Calculated properties

[SevenNet-l3i5 (machine-learned potential)] intermetallic Mg7CuPb4 in Imm2, dopant pair: middle: pair interaction energy (negative = attractive) = 0.041 eV
[PET-MAD-S 1.6+D3(BJ) (machine-learned potential)] Y4Zn2Ge2AsN7 in P1, middle pair (remark: doubtful: the cells may differ in a second way, such as a distortion that only some of them made, so their differences needn't come from the stated change): pair interaction energy (negative = attractive) = 2.613 eV
[HSE06 hybrid DFT] ReSi5N8 in P1, dopant pair: middle (remark: doubtful: the reference from which the result counts may be unsound): pair interaction energy (negative = attractive) = -0.573 eV
[HISS] intermetallic Pt2Ni4Al5Ga in Imm2, dopant pair: middle (remark: doubtful: it includes the strain energy of another functional's geometry): pair interaction energy (negative = attractive) = 0.190 eV
[r2SCAN meta-GGA] tantalum cadmium sulfide (Ta5CdS12) in P31m, dopant pair: middle (remark: doubtful: it includes the strain energy of another functional's geometry): pair interaction energy (negative = attractive) = -1.048 eV
[r²SCAN+rVV10] sodium mercury sulfide (NaHg5S6) in P1, large pair separation (remark: doubtful: the cell, or its vacuum, may be too small for this result): pair interaction energy (negative = attractive) = -0.258 eV
[r2SCAN meta-GGA] intermetallic Sc6FeRu8Sn3 in Cm, dopants close together (remark: doubtful: the reference from which the result counts may be unsound): pair interaction energy (negative = attractive) = 0.140 eV
[HSE06 hybrid DFT] CuMo7N8 in P3m1, far pair (remark: doubtful: it includes the strain energy of another functional's geometry): pair interaction energy (negative = attractive) = 0.118 eV
[r²SCAN+D3(BJ)] Sb12P2Se14Te7 in P1, dopant pair: middle: pair interaction energy (negative = attractive) = 0.032 eV
[PET-MAD-S 1.6 (machine-learned potential)] TaTi7Ru6Cu2 in Pmmm, middle pair: pair interaction energy (negative = attractive) = 0.004 eV
[GGA-PBEsol] Ge3Ga2Si31 in Cm, close pair (remark: doubtful): pair interaction energy (negative = attractive) = 0.074 eV
[r²SCAN+D3(BJ)] Cd3Hg2ZnSbSe5 in Cm, large pair separation (remark: doubtful: it includes the strain energy of another functional's geometry): pair interaction energy (negative = attractive) = 0.019 eV
[r²SCANh] Zn15CdS10Te6 in P3m1, large pair separation (remark: doubtful: it includes the strain energy of another functional's geometry): pair interaction energy (negative = attractive) = -0.046 eV
[HSE12] Rb3Ag3SbSe8 in P1, dopants close together (remark: doubtful: it includes the strain energy of another functional's geometry): pair interaction energy (negative = attractive) = 0.851 eV
[r2SCAN meta-GGA] Sr4Mg2In6Al7Cd in P-42m, large pair separation (remark: doubtful): pair interaction energy (negative = attractive) = 0.123 eV
[MACE-MPA-0 (machine-learned potential)] In2Al9GeAs2Sb10 in Pm, dopants close together (remark: doubtful: the cell, or its vacuum, may be too small for this result): pair interaction energy (negative = attractive) = 0.009 eV
[r²SCAN+rVV10] Ga13Pb2Al10N25 in P1, close pair: pair interaction energy (negative = attractive) = -0.335 eV
[TM] intermetallic Mg19Sn2In3 in P1, large pair separation (remark: doubtful: it includes the strain energy of another functional's geometry): pair interaction energy (negative = attractive) = -0.107 eV
[MACE-MPA-0 (machine-learned potential)] titanium zinc cobalt nitride (Ti6Zn5CoN2) in Imma, large pair separation: pair interaction energy (negative = attractive) = -0.069 eV
[HSE06 hybrid DFT] silver cadmium bismuth sulfide (Ag3CdBi8S15) in P1, dopants close together (remark: doubtful: it includes the strain energy of another functional's geometry): pair interaction energy (negative = attractive) = 0.106 eV
[PET-OMat-S (machine-learned potential)] titanium iron indium nitride (Ti7FeIn4N4) in P-3m1, dopant pair: middle (remark: doubtful: the cell, or its vacuum, may be too small for this result): pair interaction energy (negative = attractive) = -0.266 eV
[GGA-PBEsol] Sc9NbGe6 in P-6, close pair: pair interaction energy (negative = attractive) = -0.379 eV
[SevenNet-0 (machine-learned potential)] palladium platinum telluride (Pd8PtTe6) in Cm, dopants close together: pair interaction energy (negative = attractive) = 0.004 eV
[PET-OMat-S (machine-learned potential)] iron manganese silicide (Fe4MnSi7) in I4/mmm, dopant pair: middle: pair interaction energy (negative = attractive) = 0.633 eV
[r²SCAN+rVV10] CoSi31 in P1, middle pair (remark: doubtful: it includes the strain energy of another functional's geometry): pair interaction energy (negative = attractive) = 0.259 eV
[HISS] Nb3Mo9S6As2Se16 in Cm, large pair separation (remark: doubtful: it includes the strain energy of another functional's geometry): pair interaction energy (negative = attractive) = -0.085 eV
[HSE06 hybrid DFT] TlPb5Sn2S4Se4 in P-1, large pair separation (remark: doubtful: it includes the strain energy of another functional's geometry): pair interaction energy (negative = attractive) = 0.104 eV
[r2SCAN meta-GGA] Mg3Nb2O7F in Cm, dopant pair: middle (remark: doubtful: it includes the strain energy of another functional's geometry): pair interaction energy (negative = attractive) = -1.828 eV
[HSE06 hybrid DFT] magnesium niobium carbide (Mg2Nb16C9) in Cm, large pair separation (remark: doubtful: it includes the strain energy of another functional's geometry): pair interaction energy (negative = attractive) = -0.203 eV
[TM] Ni7SiAl8 in Fd-3m, large pair separation (remark: doubtful: it includes the strain energy of another functional's geometry): pair interaction energy (negative = attractive) = 0.376 eV
[AM05] In2B25P27 in Imm2, dopants close together (remark: doubtful: it includes the strain energy of another functional's geometry): pair interaction energy (negative = attractive) = -0.268 eV
[vdW-DF3-opt1] titanium aluminum germanide (Ti4Al7Ge) in C2, dopant pair: middle (remark: doubtful: it includes the strain energy of another functional's geometry): pair interaction energy (negative = attractive) = 0.079 eV